First-principles data

According to LC-ωPBE-D3(BJ)/SMD//B3LYP-D4, the wet-etch step in which HF in water breaks the Si-O bond of the SiO$_2$ cluster model Si(OSiH$_3$)$_2$Cl-OSiH$_3$ (associative pathway, 3 additional explicit waters, etchant concentration 1 mol/L) (remark: this method missed its lab check; a structure keeps a stray imaginary mode) has a ΔG of the second intermediate vs. separated reactants (adduct, 25 °C) of 45.7 kJ mol⁻¹. At the r²SCAN-D4/SMD//B3LYP-D4 level, the aqueous cleavage of the Si-N bond of Si(NHSiH3)3-NH2 (a cluster model of silicon nitride) by HF with HCl (3 further explicit waters, etchant at 1 mol/L, its parts already together, associative path) (remark: this method missed its lab check; ωB97M-V's Si-N barriers are far below those from measured etch rates) shows a largest free energy barrier at 25 °C measured from the reactants or any preceding minimum of 40.2 kJ mol⁻¹ and a log10(k$_{Eyring}$/s⁻¹) per bond at 25 °C with 1 mol/L pre-associated etchant of 5.7. According to RPBE//r²SCAN+rVV10, the reaction C (second layer) + Si (top layer) → C (top layer) + Si (second layer) (direct exchange between the top two layers; the two bonded atoms swap places directly, with no adatom or vacancy to help) on Cl-terminated Si(001)-(2×1) under +1.5% in-plane strain (surface cell area 2.44 nm²) (remark: not checked against measurements) has a reaction energy ΔE of 1.14 eV. According to B3LYP-D4/C-PCM, the second transition state in the aqueous cleavage of the Si-C bond of Si(OH)3-C≡CH (a cluster model of a low-k film, as made or after a plasma) by water (3 further explicit waters, in pure water, associative path; at this point: Si-C breaks and 2 H transfers) has a Si–C(leaving group) distance of 2.641 Å and a magnitude of the unstable-mode frequency of 146 cm⁻¹. At the r²SCAN on r²SCAN+rVV10 geometries level, an N atom (bonded to 2 C and Ta; N-C 1.45 to 1.46 Å, N-Ta 1.98 Å) of intact adsorbed Ta(NMe2)5 on clean Si-Co-Si trilayer-terminated CoSi$_2$(111) (surface coverage 0.91 nm⁻²) (remark: at best metastable, as a reacted form is lower; the hole is probably overscreened in this small cell; a charge-transfer final state, so the main line may lie higher) shows a Bader atomic charge q(N) in the core-hole final state, hole charge counted of -1.18 e and a core-hole-induced increase in the adsorbate's Bader electron count (overestimates CT) of 0.59. According to a mean-field microkinetic model on r²SCAN+rVV10//rev-vdW-DF2 (worse than guessing on published processes), thermal ALD of Ir on Ir(111) from Ir(EtCp)(CO)2, then O3 (doses: 10 Pa for 2 s then 100 Pa for 10 s, with 5 s purges) (remark: this model missed its lab check; the precursor already loosens a ligand as it lands; the model has no sink for the precursor's carbon, so any that stays limits growth; saturation is unsure, as dense layers rebuild the surface; no growth of Ir, with solid IrO2 favoured; that may be false, as this functional puts deposition too far uphill) has a net Ir growth per cycle at 100 °C of 0.00 atoms/nm² and a net Ir growth per cycle at 200 °C of 0.00 atoms/nm². According to RPBE//r²SCAN+rVV10, the ligand transfer F* + AlCl3 → Cl* + AlFCl2, which hands Cl to a top Zr atom (originally bonded to 6 F) on β-ZrF$_4$(100) slab (surface unit cell of 1.54 nm²) (remark: r2SCAN+rVV10 missed its lab check on barriers; a higher saddle may lie on the way; a lower path may exist) has an activation energy from the adsorbed state of 0.09 eV, a ΔE$_{TS}$ (relative to the separated reactants) of 0.14 eV, a reverse barrier from the adsorbed products of 0.10 eV and a largest cumulative energy rise from any state to a later one on the reaction and desorption pathway of 0.17 eV. According to r²SCAN + T-matrix and Boltzmann transport, Hf on Ge's site in zinc-blende GeSi (F-43m) (ordered model, neutral, Hf relaxed off the site, 1e20 defects/cm³) (remark: this method missed its lab check; the real, disordered material conducts heat much less well) has a LTC at room temperature with a 20 nm boundary MFP of 6.80 W m⁻¹ K⁻¹, a LTC at room temperature with a 100 nm boundary MFP of 12.0 W m⁻¹ K⁻¹ and a LTC at room temperature with a 1000 nm boundary MFP of 17.1 W m⁻¹ K⁻¹. At the binary-encounter-Bethe (BEB) theory on Hartree-Fock orbitals with an ωB97M-V threshold level, gaseous iPr (name: isopropyl radical) (remark: not checked against measurements) shows a 8 eV total electron ionisation (EI) cross-section of 0.0517 Å², a 10 eV total electron ionisation (EI) cross-section of 0.306 Å², a 12 eV total electron ionisation (EI) cross-section of 0.532 Å², a 15 eV total electron ionisation (EI) cross-section of 1.04 Å², a 20 eV total electron ionisation (EI) cross-section of 2.83 Å² and a 30 eV total electron ionisation (EI) cross-section of 5.58 Å². At the scalar-relativistic r²SCAN level, a two-atom system of uncharged Mn and Re in free space (sign convention: + for a positive Re end, state: lowest found) shows a dipole moment function μ(R) at R = 0.7 Å of -0.71 D, a dipole moment function μ(R) at R = 0.8 Å of -0.62 D, a dipole moment function μ(R) at R = 0.9 Å of -0.50 D, a dipole moment function μ(R) at R = 1 Å of -0.44 D, a dipole moment function μ(R) at R = 1.1 Å of -0.91 D and a dipole moment function μ(R) at R = 1.2 Å of -0.09 D. At the transition-state theory on HSE06-D3(BJ)//r²SCAN+rVV10 level, the reaction O-H* + HfCp2Me2 → O-Hf(C5H5)2Me* + CH4 (HfCp2Me2 = bis(cyclopentadienyl)dimethylhafnium) at a full inhibitor layer of butanethiol (bound by BuSH + OH* → C4H9S* + H2O; 3.3 per nm²), less one molecule per cell, on amorphous HfO2 with 6.7 OH per nm² (1.19 nm² cell, gas at 10 Pa) (remark: not checked against measurements; from a constrained structure, not a true saddle; one patch of a glass that a learned potential made; the top may be a constrained point on the way into the layer; with estimated vibrations) shows a base-10 logarithm of the per-site net rate in s⁻¹ at 150 °C, assuming no competing reactions of 2.3, a base-10 logarithm of the per-site net rate in s⁻¹ at 250 °C, assuming no competing reactions of 1.4 and a base-10 logarithm of the per-site net rate in s⁻¹ at 350 °C, assuming no competing reactions of 0.7. At the r2SCAN meta-GGA level, an O atom (bonded to 3 In; 3.57 Å from the defect) at an O vacancy (charge 0; the missing O was bonded to 1 In and 2 Ga; nearest metals Ga at 1.5 Å, Ga at 1.5 Å, In at 2.3 Å, Ga at 2.7 Å and Ga at 3.5 Å) in non-crystalline In–Ga–Zn oxide with [In]:[Ga]:[Zn] = 2:3:1 (remark: not checked against measurements; a learned potential made the glass; with the core hole its sign may differ) shows an initial-state oxygen 1s core-electron binding energy minus its mean value in the film without defects of -0.48 eV and an initial-state O 1s core-level binding energy shift relative to the same atom in the defect-free structure of -0.04 eV. At the RPBE//rev-vdW-DF2 level, the reaction SiCl3OC(CH3)(CHC(CH3)(O))* → SiCl2OC(CH3)(CHC(CH3)(O))* + Cl* on Ni/Si-terminated NiSi(111) (remark: the saddle is mainly another motion than the bond's breaking) shows an E$_a$,app (from the gas-phase reactant) of 0.72 eV. At the transition-state theory on HSE06-D3(BJ)//r²SCAN+rVV10 level, the etch step *AlF + *N + HF(g) + H2O(g) → *AlF-F + *N-H + H2O(g) (HF splitting its H-F bond over AlF and N, with H2O as the proton's relay) on AlN(10-10), with one F on each top Al and one H on each top N (0.93 nm² cell) (remark: not checked against measurements; the products lie above the transition state) shows a common logarithm of the rate coefficient in s⁻¹ for crossing the barrier from the adsorbed state at 25 °C of -29.5, a common logarithm of the rate coefficient in s⁻¹ for crossing the barrier from the adsorbed state at 250 °C of -12.4 and a common logarithm of the rate coefficient in s⁻¹ for crossing the barrier from the adsorbed state at 600 °C of -3.3. According to optB88-vdW on rev-vdW-DF2 geometries, an ordered monolayer of the thiol C11H24OS (R-SH → RS* + ½ H2, R = 11-hydroxyundecyl) on bare Cu(100) (4.51 molecules per nm², 2 per cell) (remark: this kind of calculation missed its lab check; without the metal adatoms that real thiolates bind; such changes were mostly too negative; noisy by about 0.05 eV) has a work-function modification Δϕ due to the coating of -1.82 eV. According to r2SCAN meta-GGA, an H atom (neighbours Zn at 1.53 Å (which has 2 O); nearest O at 3.10 and 3.13 Å) at an O vacancy holding one H (charge -1; as H on metal; the missing O was bonded to 2 In and 1 Zn; nearest metals In at 1.4 Å, In at 2.4 Å, Zn at 2.6 Å, Ga at 3.1 Å and In at 3.7 Å) in low-density a-InGaZnO$_4$ (ρ = 4.75 g/cm³) (remark: such values missed their lab check, which had only other elements; a learned potential made the glass; metals trap two of the electrons, and in HSE06 such forms are almost never as stable as charge +1) has a C_Q (e²qQ/h) of ²H of 0.074 MHz and an asymmetry η$_Q$ of the quadrupole coupling tensor of 0.03. At the r²SCAN+rVV10 level, wurtzite Al0.67Sc0.33N with La on 8.33% of the cation sites ((0001) film at -3% biaxial strain, one quasi-random Al28Sc16La4N48 cell) (remark: not checked against measurements) shows a static dielectric tensor component ε$_{11}$ = ε$_{22}$ at constant strain (3 ∥ c) of 11.31 and a static dielectric constant along c at fixed strain of 13.88. According to HSE06 ΔSCF on r²SCAN+rVV10 geometries, a surface O atom (bonded to Ti; accepting an H bond from N, accepting 2 H bonds from O; 0.2 Å below the adsorbate-free surface's top heavy atom) beside reacted NH3 (turned into NH4 (with H from the slab, with no bond to the surface)) on hydroxylated anatase TiO2(001), with 4.7 terminal OH per nm² (coverage 0.78 per nm²) (remark: the real surface's full reconstruction is left out; other products may be lower) has a binding energy E$_b$ of the oxygen 1s level with respect to the vacuum level of the surface without adsorbates (calibrated to one measured line) of 535.31 eV and an O 1s binding energy shift relative to the substrate peak of -0.45 eV. According to r2SCAN meta-GGA, a Ta-for-Si substitution in β-silicon nitride (remark: this charge state isn't settled) has a Bader charge of the Ta atom in charge state +1 of 2.61 e, a Bader charge of the Ta atom in charge state 0 of 2.28 e, a Bader charge of the Ta atom in charge state -1 of 1.98 e and a Bader charge of the Ta atom in charge state -4 of 1.80 e. According to r²SCAN on HSE06 geometries, a Mg-for-Sn substitution in rutile tin dioxide (P4$_2$/mnm) (charge -1, spin 1/2, about Cs symmetry, nucleus: Sn with 6 O at 2.01 to 2.14 Å, 2.14 Å from the atom with the most spin) has a spin density integrated over the atom's Voronoi cell of -0.007 electrons. According to rev-vdW-DF2, CHCCHO* → HCO* + CHC* on Co(0001) (remark: this method missed its lab check) has an energy barrier for the surface reaction from the adsorbed initial state of 0.79 eV and an E$_a$,app (from the gas-phase reactant) of -2.62 eV. According to GGA-PBEsol, Sr$_3$Sn$_2$O$_7$ (Ruddlesden-Popper) (stress σ = 0) (remark: not checked against measurements) has an energy relative to 2 perovskite SrSnO3 + 1 rock-salt SrO of -143.5 meV per formula unit. At the rev-vdW-DF2 level, cyclo[C(CH$_3$)(Si)CHCHCHCH] on the Si termination of PtSi(011) (axis setting b < a < c) shows a q$_{Bader}$(ads) of -0.56 e, a ΔΦ$_{ads}$ at an area of 1.58 nm² per adsorbate of -0.56 eV and an ω$_{max}$ of the adsorbate (harmonic) of 3107 cm⁻¹. According to r²SCAN+rVV10, Hf$_{0.5}$Zr$_{0.5}$O$_2$ in the tetragonal P42/nmc phase with 3.12% carbon substitution on the cation sublattice (stress-free, Zr$_{16}$Hf$_{15}$CO$_{64}$ SQS supercell, one configuration) (remark: the tetragonal cell is distorted, and is tetragonal only on average) has an effective CN of O of 3.2 and a mean bond distance of O to its bonded neighbours of 2.093 Å. According to HSE06+rVV10 on r²SCAN+rVV10 geometries, one bismuth atom on an unsupported 1H-phase MoS$_2$ monolayer with one sulfur vacancy on the upper side (remark: the same calculation in r2SCAN+rVV10 missed its lab check) has a maximum binding energy over all sites, relative to the free atom (positive = bound) of 3.46 eV, a penetration transition-state energy vs. free atom of 4.71 eV, a most favourable site energy, adatom on the perfect sheet taken as zero of -3.09 eV and a transition-state energy of through-layer migration, adatom on the pristine layer as reference of 5.08 eV. At the HSE06-D3(BJ)//r²SCAN+rVV10 level, the reaction Ru(chd)(CO)3 → Ru(chd)(CO)2* + CO (Ru(chd)(CO)3 = tricarbonyl(1,3-cyclohexadiene)ruthenium) at a full inhibitor layer of bis(dimethylamino)dimethylsilane (bound by SiMe2(NMe2)2 + H* → SiC4H12N* + C2H7N; 2.1 per nm²), less one molecule per cell, on amorphous SiO$_2$ with 4.1×10¹⁴ OH/cm² (1.45 nm² surface unit cell) (remark: not checked against measurements; one patch of a glass that a learned potential made; the reference layer relaxed to a lower form; the slab has a lower form) shows a saddle-point energy relative to the isolated reactants of 0.84 eV, an activation barrier from the adsorbed state of 1.60 eV, a ΔE$_{TS}$ = E$_{TS}$(with inhibitor) − E$_{TS}$(without inhibitor), best site on each surface of 0.05 eV, a ΔE, separated reactants → adsorbed products of 0.61 eV and a reaction energy from the separated reactants to the separated products of 0.89 eV. At the ωB97M(2)//PBE0-D3(BJ) level, the gas-phase reaction [InMe2(vinyl)]2 → 2 InMe2(vinyl) (remark: not checked against measurements) shows a dissociation enthalpy at 298 K of 87.1 kJ mol⁻¹. At the scalar-relativistic ωB97M-V level, a two-atom system of uncharged Zn and Hf in free space (lowest electronic state found, relative to the separated-atom limit) (remark: not checked against measurements) shows an interaction potential at an internuclear distance of 0.35 Å of 7644.0 eV, an interaction potential at an internuclear distance of 0.4 Å of 5139.6 eV, an interaction potential at an internuclear distance of 0.45 Å of 3584.7 eV, an interaction potential at an internuclear distance of 0.5 Å of 2569.7 eV, an interaction potential at an internuclear distance of 0.6 Å of 1376.9 eV and an interaction potential at an internuclear distance of 0.7 Å of 748.5 eV. At the PBEsol + Boltzmann transport with a constant relaxation time level, Ca$_2$Pt$_2$Ge (C2/c) (r2SCAN-optimized geometry with lattice parameters b < c < a) (remark: the same calculation in r2SCAN missed its lab check on Hall coefficients for a constant mean free path; the mean Hall coefficient's sign depends on the scattering that is assumed; so anisotropic that a polycrystal's value can lie far from the mean) shows an ordinary R$_H$ at 295 K (low-field limit, directional average, negative if electron-like) of 0.128 ×10⁻¹⁰ m³/C. At the harmonic transition-state theory on RPBE//rev-vdW-DF2 level, the dissociation of adsorbed SiH$_4$ into adsorbed SiH$_3$ and H on Cl-precovered Rh(111) (4.0 Cl atoms per nm²) (1.01 nm² surface supercell) (remark: an adsorbed state may be short-lived; no saddle was found on the path; further bonds break past the saddle) shows a log10 of the backward rate constant in site⁻¹ s⁻¹ at 300 °C and unit coverages of 1.0. At the LAK on r²SCAN geometries level, an O atom (bonded to 1 In, 1 Ga and 2 Zn; 2.82 Å from the defect) at an O vacancy (charge +2; the missing O was bonded to 1 In, 1 Ga and 1 Zn; nearest metals In at 2.2 Å, Zn at 2.3 Å, Ga at 2.8 Å, Zn at 3.1 Å and Zn at 3.4 Å) in non-crystalline In–Ga–Zn oxide with [In]:[Ga]:[Zn] = 1:1:4 (remark: such values missed their lab check; a learned potential made the glass) shows a ¹⁷O NMR quadrupolar coupling parameter C_Q of 3.07 MHz. According to r²SCAN+rVV10, Nb(NMe2)5 adsorbed on hydroxylated α-Al2O3(0001), with 15.3 bridging OH per nm² (intact molecule, surface coverage 0.73 nm^-2) has a total Bader charge summed over the adsorbate atoms, net of nuclear charge of 0.01 e and an adsorption-induced vacuum level shift of -0.05 eV.